First-principles data

Q: What does r2SCAN-D4//ωB97X-D3(BJ) give for the gas-phase dissociative electron attachment e⁻ + AsH2Ph → AsHPh + H⁻ (remark: not checked against measurements)?
A: The minimum energy thermochemically required for the reaction at 0 K is 2.16 eV.

Q: What does HISS give for an O dangling bond (backed by one Si) with added H near the interface of SiO2 on Si0.75Ge0.25(001) strained to Si (at a depth of 5.4 Å in amorphous SiO₂ from interface 1) (remark: one site in one model; shallow levels aren't counted; a lower structure may be missing)?
A: The stable charge state across the Si₀.₇₅Ge₀.₂₅ band gap is 0.00 e.